Q³ α-cristobalite SiO2(101) surface (4.9 SiOH nm⁻²), loss peak (mostly the O-H stretch of weakly hydrogen-bonded OH bonded to Si) in the infrared difference spectrum (after less before, reacting groups only, field normal to the surface, 20 cm-1 line width) of the step O-MoCl4* + SiH4 → O-MoHCl3* + SiH3Cl (earlier: MoCl5 binds at O-H and loses Cl as HCl), 1.6 nm² cell
functional: r2SCAN+rVV10
remark: such values missed their lab check in r2SCAN+rVV10; noisy force constants; the product may have lower forms
harmonic wavenumber: 3677 cm-1